Computed values

Compound	System	Method	Remark	Result
bare Mo(110)	surface Mo atom (bonded to 10 Mo, and to Cl of the adsorbate; 0.1 Å above the adsorbate-free surface's top heavy atom; one of 3 alike) beside intact adsorbed SiCl4, coverage 0.89 per nm²	RPBE ΔSCF on r2SCAN+rVV10 geometries	its lab check passed, but had no case like this; at best metastable, as a reacted form is lower	E_B(Mo 3d5/2) (E_F = 0, calibrated to one experimental line) 227.71 eV; Mo 3d5/2 CLS relative to the substrate component -0.18 eV
clean NiAl(110) slab	Mo atom (bonded to 6 F, and to Ni of the surface) of intact adsorbed MoF6, areal coverage of 1.08 per square nanometer	RPBE ΔSCF on r2SCAN+rVV10 geometries	its lab check passed, but had no case like this; partly dissociated, with a bond stretched by over 18%; its calibration, in a metal, may not carry over; about the mean of a spin-split line; less sure for a transition metal in a compound	E_B(Mo 3d5/2) (E_F = 0, calibrated to one experimental line) 229.87 eV
bare W(110)	Mo atom (in C5MoO5; bonded to 5 C, and to 4 W of the surface) of the adsorbed product of the step Mo(CO)6 → Mo(CO)5* + CO*, coverage 0.88 per nm²	PBEsol ΔSCF on r2SCAN+rVV10 geometries	its lab check passed, but had no case like this; its calibration, in a metal, may not carry over; the product may have lower forms; less sure for a transition metal in a compound	E_B(Mo 3d5/2) (E_F = 0, calibrated to one experimental line) 227.62 eV
bare NiSi(010), in the setting Pnma, whose b is the shortest axis	Mo atom (in C5MoO5; bonded to 5 C, and to Si and 2 Ni of the surface) of reacted Mo(CO)6 (split into C5MoO5 (on Ni and Si) and CO (on Ni)), coverage 0.89 per nm²	PBEsol ΔSCF on r2SCAN+rVV10 geometries	its lab check passed, but had no case like this; the thin slab distorts; the surface is metastable, as it has a lower form; its calibration, in a metal, may not carry over; other products may be lower; less sure for a transition metal in a compound	E_B(Mo 3d5/2) (E_F = 0, calibrated to one experimental line) 228.06 eV
clean amorphous InGaZnO4 surface	Mo atom (bonded to 2 O and 2 Cl, and to 2 O of the surface) of intact adsorbed MoO2Cl2, areal coverage of 0.86 per square nanometer	HSE06 ΔSCF on r2SCAN+rVV10 geometries	its lab check passed, but had no case like this; one small patch, and a learned potential made the glass; partly dissociated, with a bond stretched by over 18%; its calibration, in a metal, may not carry over; at best metastable, as a reacted form is lower; less sure, as electrons probably drifted into a level that the hole pulls down; functionals disagree widely; less sure for a transition metal in a compound	Mo 3d5/2 binding energy (referenced to the vacuum level of the adsorbate-free surface, calibrated to one measured line) 239.57 eV
adsorbate-free β-Ga2O3(010)	Mo atom (in ClMoO2; bonded to 2 O and Cl, and to 2 O of the surface) of the adsorbed product of the step MoO2Cl2 → MoO2Cl* + Cl*, areal coverage of 0.73 per square nanometer	PBEsol ΔSCF on r2SCAN+rVV10 geometries	its lab check passed, but had no case like this; the surface is metastable, as it has a lower form; its calibration, in a metal, may not carry over; the product may have lower forms; less sure, as electrons probably drifted into a level that the hole pulls down; functionals disagree widely; less sure for a transition metal in a compound	Mo 3d5/2 binding energy (referenced to the vacuum level of the adsorbate-free surface, calibrated to one measured line) 237.93 eV
hydroxylated monoclinic ZrO2(-111), with 4.5 bridging OH per nm²	Mo atom (bonded to 2 O and 2 Cl, and to 2 O of the surface) of intact adsorbed MoO2Cl2, coverage 0.75 per nm²	r2SCAN ΔSCF on r2SCAN+rVV10 geometries	its lab check passed, but had no case like this; its calibration, in a metal, may not carry over; a bond of the surface opens; less sure, as electrons probably drifted into a level that the hole pulls down; functionals disagree widely; less sure for a transition metal in a compound	Mo 3d5/2 binding energy (referenced to the vacuum level of the adsorbate-free surface, calibrated to one measured line) 237.41 eV
clean Ru(0001)	Mo atom (in Cl3MoO; bonded to O and 3 Cl, and to 2 Ru of the surface) of the adsorbed product of the step MoOCl4 → MoOCl3* + Cl*, areal coverage of 0.99 per square nanometer	RPBE ΔSCF on r2SCAN+rVV10 geometries	its lab check passed, but had no case like this; its calibration, in a metal, may not carry over; the product may have lower forms; less sure for a transition metal in a compound	E_B(Mo 3d5/2) (E_F = 0, calibrated to one experimental line) 228.67 eV
clean Ir(111)	Mo atom (in F5Mo; bonded to 5 F, and to Ir of the surface) of the adsorbed product of the step MoF6 → MoF5* + F*, areal coverage of 0.98 per square nanometer	PBEsol ΔSCF on r2SCAN+rVV10 geometries	its lab check passed, but had no case like this; its calibration, in a metal, may not carry over; the product may have lower forms; less sure for a transition metal in a compound	E_B(Mo 3d5/2) (E_F = 0, calibrated to one experimental line) 230.36 eV
bare (-111) surface of monoclinic HfO2	Mo atom (bonded to 6 C) of intact adsorbed Mo(CO)6, areal coverage of 0.76 per square nanometer	HSE06 ΔSCF on r2SCAN+rVV10 geometries	its lab check passed, but had no case like this; its calibration, in a metal, may not carry over; less sure for a transition metal in a compound	Mo 3d5/2 binding energy (referenced to the vacuum level of the adsorbate-free surface, calibrated to one measured line) 233.22 eV
clean Cu(111)	Mo atom (bonded to 5 Cl, and to 3 Cu of the surface) of intact adsorbed MoCl5, areal coverage of 1.14 per square nanometer	PBEsol ΔSCF on r2SCAN+rVV10 geometries	its lab check passed, but had no case like this; its calibration, in a metal, may not carry over; about the mean of a spin-split line; may include a change of magnetic state; less sure for a transition metal in a compound	E_B(Mo 3d5/2) (E_F = 0, calibrated to one experimental line) 228.41 eV
α-cristobalite SiO2 (101) with silanol number α_OH = 4.9 nm⁻² (single silanols)	Mo atom (in C8H20MoN3; bonded to 3 N, and to O of the surface) of the adsorbed product of the step O-Mo(NtBu)2(NMe2)* + NH3 → O-Mo(NtBu)2(NH2)* + HNMe2 (earlier: Mo(NtBu)2(NMe2)2 binds at O-H and loses NMe2 as HNMe2), areal coverage of 0.61 per square nanometer	PBEsol ΔSCF on r2SCAN+rVV10 geometries	its lab check passed, but had no case like this; its calibration, in a metal, may not carry over; the product may have lower forms; less sure for a transition metal in a compound	Mo 3d5/2 binding energy (referenced to the vacuum level of the adsorbate-free surface, calibrated to one measured line) 236.14 eV
hydroxyl-covered MgO(111) bearing 13.1 bridge-bonded OH per nm²	Mo atom (in ClMoO2; bonded to 2 O and Cl, and to 3 O of the surface) of the adsorbed product of the step O-H* + MoO2Cl2 → O-MoO2Cl* + HCl, areal coverage of 1.09 per square nanometer	r2SCAN ΔSCF on r2SCAN+rVV10 geometries	its lab check passed, but had no case like this; its calibration, in a metal, may not carry over; the product may have lower forms; less sure, as electrons probably drifted into a level that the hole pulls down; functionals disagree widely; less sure for a transition metal in a compound	Mo 3d5/2 binding energy (referenced to the vacuum level of the adsorbate-free surface, calibrated to one measured line) 234.85 eV